| Compound | Space group | Functional | Calculated band gap [eV] |
|---|---|---|---|
| LiHgPS<sub>4</sub> | I-4 | DD-r²SCANH with spin-orbit coupling | 3.5 |